Calculated properties

Crystal  Case  Theory  Remark  Result
amorphous SiO2 surface with an OH density of 4.1 nm⁻²  reaction O-SiH3* + H2O → O-SiH2(OH)* + H2 (co-reactant's ligand exchange; following O-H* + SiH3(NiPr2) → O-SiH3* + HNiPr2; the grafted Si is bonded to one O of the surface), 1.45 nm² cell  transition-state theory on r2SCAN+rVV10  this method missed its lab check on barriers; one patch of a glass that a learned potential made  log₁₀ of the first-order rate constant for reaction from the adsorbed state, in s⁻¹, at 300 °C 1.5; log₁₀ of the first-order rate constant for reaction from the adsorbed state, in s⁻¹, at 400 °C 2.7
Si(111), with one H on each top Si atom  reaction Si-H* + Si2Cl6 → Si-Si(SiCl3)Cl2* + HCl (ligand exchange on a hydrogen-ended surface; SiCl3 = trichlorosilyl), 1.15 nm² cell  transition-state theory on rev-vdW-DF2//r2SCAN+rVV10  not checked against measurements  log10 of the first-order rate constant in s⁻¹ for barrier crossing from the adsorbed state at 300 °C -6.2; log10 of the first-order rate constant in s⁻¹ for barrier crossing from the adsorbed state at 400 °C -3.4
otherwise adsorbate-free Si(001)-(2×1) capped by one monolayer of Ge  reaction SiH2CH3* → SiH2* + CH3* (decomposition of an adsorbed fragment; the group's CH3 moves to a surface Ge atom that is two bonds from its site, and its Si atom bonds to a surface Ge atom that is two bonds from its site) at the two atoms of one dimer (Ge-SiH2CH3 and Ge-H), 2.36 nm² cell  transition-state theory on rev-vdW-DF2//r2SCAN+rVV10  r2SCAN+rVV10 missed its lab check on barriers; a state with two lone dangling bonds may have a lower, spin-polarized form; a structure isn't fully relaxed  log10(k/s⁻¹) at 400 °C -0.3; log10(k/s⁻¹) at 600 °C 2.5; log10(k/s⁻¹) at 800 °C 4.2; log10(k/s⁻¹) at 1000 °C 5.4
β-phase Si3N4(0001) with surface group densities of 6.0 nm⁻² (NH2) and 6.0 nm⁻² (NH)  reaction N-SiH3* + NH3 → N-SiH2(NH2)* + H2 (co-reactant's ligand exchange; following N-H* + SiH3(NiPr2) → N-SiH3* + HNiPr2; the grafted Si is bonded to one NH of the surface), 1.50 nm² cell  transition-state theory on ωB97M-V//r2SCAN+rVV10  r2SCAN+rVV10 missed its lab check on barriers  log₁₀ of the first-order rate constant for reaction from the adsorbed state, in s⁻¹, at 300 °C -3.2; log₁₀ of the first-order rate constant for reaction from the adsorbed state, in s⁻¹, at 400 °C -1.3
H-covered Si(001)-2×1, strained by +1.5% in its plane  reaction C (second layer) + Si (top layer) → C (top layer) + Si (second layer) (direct exchange between the top two layers; the two bonded atoms swap places directly, with no adatom or vacancy to help), 2.44 nm² cell  transition-state theory on RPBE//r2SCAN+rVV10  not checked against measurements  log10(k/s⁻¹) at 400 °C -8.7; log10(k/s⁻¹) at 600 °C -3.6; log10(k/s⁻¹) at 800 °C -0.4; log10(k/s⁻¹) at 1000 °C 1.8
NiAl(110) with 6.5 Cl per nm² on its terrace  etch step *AlCl + *Cl → AlCl2(g) (the Al is an adatom, and takes Cl from the terrace), 0.92 nm² cell  transition-state theory on rev-vdW-DF2//r2SCAN+rVV10  not checked against measurements; the products lie above the transition state  log10(k/s⁻¹) for barrier crossing at 25 °C 11.3; log10(k/s⁻¹) for barrier crossing at 250 °C 11.8; log10(k/s⁻¹) for barrier crossing at 600 °C 12.1
clean α-Al2O3(0001) surface  ligand transfer O* + SiF4 → O-SiF3* + F*, which hands F to a top Al atom (originally bonded to 3 O), 1.37 nm² cell  transition-state theory on rev-vdW-DF2//r2SCAN+rVV10  not checked against measurements; the saddle may be that of another motion  log10 of the first-order rate constant in s⁻¹ for reaction of the adsorbed reactant at 150 °C 8.6; log10 of the first-order rate constant in s⁻¹ for reaction of the adsorbed reactant at 250 °C 9.4; log10 of the first-order rate constant in s⁻¹ for reaction of the adsorbed reactant at 350 °C 10.0
H-covered GaN(0001)  reaction SiH2(g) + H* → SiH3* (insertion in a surface bond) at a surface Ga atom, H on three top atoms in four, 1.05 nm² cell  transition-state theory on r2SCAN+rVV10  not checked against measurements  log₁₀ of the first-order rate constant for reaction from the adsorbed state, in s⁻¹, at 700 °C 10.6; log₁₀ of the first-order rate constant for reaction from the adsorbed state, in s⁻¹, at 900 °C 11.0; log₁₀ of the first-order rate constant for reaction from the adsorbed state, in s⁻¹, at 1100 °C 11.3
hydroxylated rutile SnO2(110) with 4.7 terminal OH and 4.7 bridging OH per nm²  reaction (O)2Sn(NMe2)2* + H2O → (O)2Sn(NMe2)(OH)* + HNMe2 (co-reactant's ligand exchange; following O-H* + Sn(NMe2)4 → O-Sn(NMe2)3* + HNMe2 and then O-H* + O-Sn(NMe2)3* → (O)2Sn(NMe2)2* + HNMe2; the grafted Sn is bonded to two O of the surface), 1.29 nm² cell  transition-state theory on HSE06-D3(BJ)//r2SCAN+rVV10  r2SCAN+rVV10 missed its lab check on barriers; a lower path may exist; sensitive to the slab's thickness; the products lie above the transition state; the starting fragment isn't quite the equation's  log₁₀ of the first-order rate constant for reaction from the adsorbed state, in s⁻¹, at 300 °C 8.7; log₁₀ of the first-order rate constant for reaction from the adsorbed state, in s⁻¹, at 400 °C 9.4
Si0.75Ge0.25(001)-2×1 with H surface coverage, in-plane lattice constant fixed to that of Si (ε = −1.0%)  reaction H* + H* → H2(g) (recombinative desorption) at the two atoms of one dimer (Ge-H and Ge-H), 2.36 nm² cell  transition-state theory on ωB97M-V//r2SCAN+rVV10 with a CCSD(T) cluster correction  r2SCAN+rVV10 missed its lab check on barriers; one random arrangement of the alloy  log10(k/s⁻¹) at 400 °C -4.7; log10(k/s⁻¹) at 600 °C -0.5; log10(k/s⁻¹) at 800 °C 2.2; log10(k/s⁻¹) at 1000 °C 4.0